First-principles data

non-crystalline Ga-Zn oxide of metal composition Ga:Zn = 1:1, O atom (bonded to 3 Zn; 3.30 Å from the defect) at an O vacancy holding two H (charge +2; as one H on metal and a hydroxyl; the missing O was bonded to 1 Ga and 2 Zn; nearest metals Ga at 1.7 Å, Zn at 2.1 Å, Zn at 2.1 Å, Zn at 2.9 Å and Zn at 3.8 Å) by LAK on r²SCAN geometries (remark: such values missed their lab check; a learned potential made the glass) -> quadrupole coupling C_Q of ¹⁷O 5.21 MHz
non-crystalline In-Zn oxide of metal composition In:Zn = 2:1, O atom (bonded to 2 In and 2 Zn; 2.95 Å from the defect) at interstitial H (charge -1; as H on metal; nearest metals Zn at 1.7 Å, In at 1.9 Å, In at 2.7 Å, In at 3.1 Å and In at 3.2 Å) by LAK on r²SCAN geometries (remark: such values missed their lab check; a learned potential made the glass; usually not the lowest form at this charge) -> quadrupole coupling C_Q of ¹⁷O 2.96 MHz
amorphous 3:2:1 indium-gallium-zinc oxide, O atom (bonded to 2 Ga and 1 Zn at 1.86 to 1.90 Å), sample 8, generated by quenching, no defect introduced by LAK on r²SCAN geometries (remark: such values missed their lab check; a learned potential made the glass) -> quadrupole coupling C_Q of ¹⁷O 6.00 MHz
non-crystalline In-Ga oxide of metal composition In:Ga = 2:1, O atom (neighbours In at 2.10 Å (which has 5 O), In at 2.12 Å (6 O), In at 2.13 Å (5 O), In at 2.56 Å (6 O); 2.59 Å from the defect) at interstitial H (charge -1; as H on metal; nearest metals Ga at 1.5 Å, In at 2.5 Å, Ga at 2.6 Å, Ga at 3.1 Å and In at 3.4 Å) by LAK on r²SCAN geometries (remark: such values missed their lab check; a learned potential made the glass; usually not the lowest form at this charge; includes a lasting rearrangement of the glass) -> quadrupole coupling C_Q of ¹⁷O 3.44 MHz, field-gradient asymmetry η 0.11